First-principles data

Task: estimate the MS2 result for Sr$_2$SeS [P4/mmm, No. 123].
Answer: energy of mixing from SrS and SrSe in the Fm-3m structure 14.60 meV/atom